Calculated properties

Calculations on a C atom (bonded to 3 H and Pt; one of 2 alike) of intact adsorbed Pt(MeCp)Me3 on bare (-111) surface of monoclinic HfO2 (areal coverage of 0.76 per square nanometer) with r²SCAN ΔSCF on r²SCAN+rVV10 geometries (remark: not checked against measurements) yield a core-level C 1s binding-energy shift (relative to C bonded to 3 H and Pt in gaseous Pt(MeCp)Me3) of 0.03 eV, an initial-state part of the C 1s shift (relative to C bonded to 3 H and Pt in gaseous Pt(MeCp)Me3) of 0.86 eV and a final-state (screening) part of the C 1s shift (relative to C bonded to 3 H and Pt in gaseous Pt(MeCp)Me3) of -0.83 eV.
Calculations on an O atom (bonded to 3 Ga; 3.05 Å from the defect) at an O vacancy (charge +2; the missing O was bonded to 3 Ga; nearest metals Ga at 2.4 Å, Ga at 2.5 Å, Ga at 2.7 Å, Ga at 3.1 Å and Ga at 3.7 Å) in Ga2O3 in the amorphous phase with DFT-r2SCAN (remark: such values missed their lab check; a learned potential made the glass; includes a lasting rearrangement of the glass) yield a NQCC C_Q for ¹⁷O of 5.79 MHz and an asymmetry parameter of the nuclear quadrupole interaction of 0.54.